VPd3 [Pm-3m] by r2SCAN → mean Fermi velocity 2.679 10⁵ m/s, largest spin moment on one atom 1.607 μB
cubic Ti3Ge [#221] by optPBE-vdW (remark: doubtful) → mean Fermi velocity 2.091 10⁵ m/s
tetragonal Co2NbMg [#123], using the MgNbPt2 cell parameters by AM05 (remark: doubtful) → mean Fermi velocity 2.967 10⁵ m/s
monoclinic ZnAgAu2 [#6] by HSE06 (remark: doubtful) → mean Fermi velocity 11.82 10⁵ m/s
orthorhombic CuLa2Si [#47] by optB88-vdW (remark: doubtful) → mean Fermi velocity 3.242 10⁵ m/s
tetragonal AgCaSr2 [#99] by PBEsol (remark: doubtful) → mean Fermi velocity 2.992 10⁵ m/s
tetragonal Co2ZrLa [#123] by HSE12s (remark: doubtful) → mean Fermi velocity 4.885 10⁵ m/s
orthorhombic MgZrSc2 [#47] by WC → mean Fermi velocity 2.125 10⁵ m/s